formula, symmetry, case, functional, remark, WF [eV], expt.
WGeSi, I4mm, "(110) surface, 11.6 Å film", r2SCAN+D3(BJ)-ATM, -, 4.26, -
TaWO4, -, "(100) thin film, about 10 Å thick ({110} on the underlying tetragonal axes), with Se for the outermost O", PBEsol, -, 4.37, -
CrMoCN, P3m1, "(11-20) surface, 8.4 Å film", PBE, doubtful, 4.23, -
ThRu2Ge2, I4/mmm, "(100) surface, 8.5 Å film", PBEsol, -, 4.31, -
TaWN2, Imm2, "(100) surface, 7.3 Å film", PBE, -, 4.53, -
body-centered tetragonal indium, -, "(001) surface, 11.3 Å film", LDA, -, 4.24, "In (I4/mmm): work function = 4.09 eV (polycrystal, photoelectric effect)"
WRuO4, Cmmm, "(100) surface, 13.5 Å film", PBEsol, -, 5.69, -
HfZr, -, "(11-20) thin film, about 8 Å thick, with Mg for the outermost Hf", r2SCAN, -, 3.31, -
SnGeSb2, I-42d, "(110) surface, 5.7 Å film", r2SCAN, -, 4.44, -
PtSi (platinum silicide), -, "(100) thin film, about 11 Å thick", PBE, -, 5.01, -
TiMoCo, Ima2, "(010) surface, 11.7 Å film", LDA, -, 3.98, -
WSSe, -, "Br_{S} in a sheet, 1 in 12", PBE, doubtful, 3.48, -
ZrMoP2, Imm2, "(010) surface, 6.8 Å film", WC, -, 4.31, -
Cr3B4, Immm, "(100) surface, 4.4 Å film", r2SCAN+rVV10, doubtful, 4.90, Cr3B4 (Immm): work function = 3.1 eV (thermionic emission)
orthorhombic palladium monosilicide, -, "(100) surface, 13.9 Å film", LDA, -, 5.12, -
NbSiC2, P63mc, "(10-10) surface, 11.1 Å film", PBEsol, -, 4.24, -